Calculations on TiTa2O6 (No. 2) with DFT (r2SCAN) yield a density of 8.21 g/cm³ and a cohesive energy of 7.22 eV/atom. Calculations on Mg2As2O7 (magnesium pyroarsenate) (No. 5) with DFT (r2SCAN) yield a density of 3.97 g/cm³, an energy above competing phases of -5 meV/atom and a cohesive energy of 4.69 eV/atom. When Mg2As2O7 (thortveitite type, C2/m) is measured, the density is 3.982 g/cm³ (directly measured density). Calculations on NaBiO2 (No. 15) with r2SCAN+rVV10 yield a density of 7.25 g/cm³, an energy above competing phases of -34 meV/atom and a cohesive energy of 3.87 eV/atom. With optB86b-vdW, we obtain for La2MgN2 (No. 139) a density of 5.71 g/cm³, an energy above competing phases of 43 meV/atom and a states at Fermi level of 0.37 per eV per atom. With r2SCAN+U, we obtain for VW4O12 (Fmm2) a density of 7.79 g/cm³, an energy above competing phases of 97 meV/atom and a states at Fermi level of 0.08 per eV per atom. Calculations on Nb4CoSi (P4/mcc) with DFT (r2SCAN) yield a density of 7.97 g/cm³, an energy above competing phases of 25 meV/atom, a cohesive energy of 6.18 eV/atom and a states at Fermi level of 0.88 per eV per atom. With DFT (r2SCAN), we obtain for CaAl2O4 (monocalcium aluminate) (No. 227) a density of 3.49 g/cm³, an energy above competing phases of 148 meV/atom and a cohesive energy of 6.13 eV/atom. Experiment gives CaAl2O4 (monoclinic, P21/c) a density of 2.98 g/cm³ (298 K). With DFT (r2SCAN), we obtain for Zr2Mn3Ni (No. 166) a density of 7.03 g/cm³, an energy above competing phases of 0 meV/atom, a cohesive energy of 4.53 eV/atom and a states at Fermi level of 0.55 per eV per atom.